Computed values

Task: estimate the r2SCAN+rVV10 result for Al1 Cu2 Ga1 Te4 [I4̄2m].
Answer: elastic constant (C11) 81.3 GPa, elastic constant (C12) 47.6 GPa, elastic constant (C13) 46.9 GPa, elastic constant (C33) 82.5 GPa, elastic constant (C44) 36.9 GPa and elastic constant (C66) 37.4 GPa